- Si$_2$(CN$_2$)N$_2$ (Aea2, no. 41), (011) slab: r2SCAN (remark: may be polar) surface energy γ 1.8 J m-2
- Hf$_3$NiPt$_2$AlSnSb (Imm2, no. 44): r2SCAN modulus of rigidity 74 GPa, elastic modulus (E) 190 GPa
- FeGe$_{16}$Si$_6$O$_{44}$(PO$_4$) (P1, no. 1), (101) slab: r2SCAN surface energy γ 1.3 J m-2
- RbBa$_3$TaO$_6$ (R-3c, no. 167): r2SCAN V/N 18 Å^3/atom
- Sc$_3$ZrCo$_2$Ga$_2$ (Pn-3m, no. 224): r2SCAN net magnetic moment μ 0.3 Bohr magnetons per atom
- defect chalcopyrite CdGa$_2$S$_4$ (I-4, no. 82): r2SCAN density 3.95 g/cc, energy relative to competing phases -30 meV per atom, atomization energy per atom 3.48 eV/atom; vs experiment: density = 4.03 g/cm³ (defect chalcopyrite)
- MgAl$_{28}$O$_{42}$ (R3, no. 146): r2SCAN net magnetic moment μ 0.0 Bohr magnetons per atom
- ZrV17B36 (P6/mmm): PBEsol net magnetic moment μ 0.0 Bohr magnetons per atom
- Ti$_2$Ta$_2$C$_2$Bi (P6$_3$/mmc, no. 194), (0001) slab: r2SCAN E$_{vac}$ − E$_F$ 4.8 eV
- FeAs3 (Im-3): r2SCAN highest magnetic moment on any atom 1.30 μB, saturation magnetization 0.00 T, abs((N_↑ − N_↓)/(N_↑ + N_↓)) at E$_F$ 0.00 %, energy change from FM to the most stable non-FM ordering -7 meV per magnetic atom
- Ti$_2$GeSi$_2$Te (P4mm, no. 99), (001) slab: r2SCAN surface energy γ 0.4 J m-2
- Pt$_{11}$Ge$_6$ (Amm2, no. 38): PBEsol modulus of rigidity 37 GPa, elastic modulus (E) 106 GPa
- MnFe6Co (P4/mmm), (203) surface: r2SCAN surface energy γ 2.5 J m-2
- Ru4Pt3 (R-3m): r2SCAN V/N 14 Å^3/atom
- SrNi$_4$B (Pnma, no. 62), (011) slab, no spin: r2SCAN E$_{vac}$ − E$_F$ 2.4 eV
- Ca$_5$SnTe$_6$ (P-3m1, no. 164), (01-14) slab: r2SCAN+rVV10 surface energy γ 0.4 J m-2
- tetragonal tungsten bronze K$_3$W$_5$O$_{15}$: r2SCAN ΔE$_f$ -2.4 eV/atom
- NiTiO3 (Imm2): r2SCAN density 4.93 g/cc, energy relative to competing phases 81 meV per atom, atomization energy per atom 5.97 eV/atom; vs experiment: NiTiO3 (R-3): density = 5.097 g/cm³
- La$_2$NiN (Cmcm, no. 63), (111) slab, no spin: r2SCAN surface energy γ 0.7 J m-2
- ordered AlAs$_{0.75}$P$_{0.25}$ (I-42m, no. 121): a search for surface states (r2SCAN) (remark: may differ on a face or cut of like energy) calculated total in-gap energy width of surface states 0.35 eV, calculated band gap narrowing due to occupied surface states 0.01 eV, calculated extent of unoccupied surface states into the band gap 0.34 eV
- GeSi2O6 (Pbcn): r2SCAN V/N 11 Å^3/atom
- CsCdAl$_2$P$_3$ (Ama2, no. 40): r2SCAN ΔE$_f$ -0.6 eV/atom
- Na$_{12}$V$_4$O$_{15}$(O$_2$) (P1, no. 1): r2SCAN V/N 15 Å^3/atom
- KHf$_{20}$HTe$_8$ (P1, no. 1): r2SCAN+rVV10 density 10.55 g/cc, energy relative to competing phases 28 meV per atom, atomization energy per atom 5.74 eV/atom, DOS at E$_F$ 0.54 per eV per atom
- CaO2 (C2/c), (111) surface: r2SCAN surface energy γ 0.8 J m-2
- LiCaAs (P63/mmc): r2SCAN+rVV10, harmonic lowest Γ-point optical phonon frequency (r2SCAN, negative if imaginary) 77 cm^-1, r2SCAN maximum zone-center phonon frequency without the nonanalytic correction 442 cm^-1, r2SCAN frequency of the softest cell-doubling mode (imaginary shown as negative) -71 cm^-1, r²SCAN minimum phonon frequency (negative if imaginary, otherwise set to 0) -71 cm^-1, r²SCAN maximum phonon frequency ω$_{max}$ 465 cm^-1
- YNiSi$_2$ (Cmcm, no. 63): r2SCAN+rVV10 density 5.28 g/cc, energy relative to competing phases -30 meV per atom, atomization energy per atom 5.61 eV/atom, DOS at E$_F$ 0.34 per eV per atom
- ordered Ga$_{0.5}$Al$_{0.5}$N (P3m1, no. 156): an optimally tuned hybrid with spin-orbit coupling calculated energy gap 4.9 eV
- Os$_2$Ga$_5$Si (C2/m, no. 12): revTPSS V/N 17 Å^3/atom
- RbBa$_4$O$_4$ (I4/m, no. 87): r2SCAN (remark: the magnetic order is undecided) net magnetic moment μ 0.1 Bohr magnetons per atom
- Na$_2$PdSnSe$_4$ (I4/mcm, no. 140): r2SCAN ΔE$_f$ -0.8 eV/atom
- CsPrBr$_4$ (P4/nbm, no. 125): r2SCAN+rVV10 V/N 35 Å^3/atom